Computed values

r²SCAN+rVV10 run on clean ruthenium (0001) surface, reaction Ru(tmm)(CO)3 → Ru(tmm)(CO)2* + CO* (Ru(tmm)(CO)3 = tricarbonyl(trimethylenemethane)ruthenium) at a full inhibitor layer of butanal (bound by butanal → C4H7O* + ½ H2; 3.8 per nm²), 1.57 nm² cell (remark: not checked against measurements; the inhibitors move aside, over an unknown barrier) finished: E(adsorbed products) − E(separated reactants) = -0.72 eV
r²SCAN+rVV10//rev-vdW-DF2 run on BHN(CH3)2* → N(CH3)2* + BH* on Mo(321) (remark: not checked against measurements) finished: ΔE of reaction with adsorbates at infinite separation = -0.31 eV
RPBE//r²SCAN+rVV10 run on hydroxylated α-cristobalite SiO2(101) with 4.9 single silanols per nm², reaction O-Hf(NEt2)3* + H → O-Hf(NEt2)2(NEtCHMe)* + H2 (hydrogen abstraction by a radical; following O-H* + Hf(NEt2)4 → O-Hf(NEt2)3* + HNEt2; the grafted Hf is bonded to one O and one OH of the surface), 1.63 nm² cell (remark: not checked against measurements) finished: reaction energy ΔE, separated reactants → separated products = -0.83 eV, reaction energy excluding product desorption (separated reactants to adsorbed products) = -0.77 eV, energy of desorption of the gaseous product = -0.05 eV
optB88-vdW//rev-vdW-DF2 run on reaction Si(CH3)(N(C(CH3)(NCH3))(CH3))* → SiN(C(CH3)(NCH3))(CH3)* + CH3* on Ir(111) (remark: not checked against measurements) finished: ΔE of reaction with adsorbates at infinite separation = 0.70 eV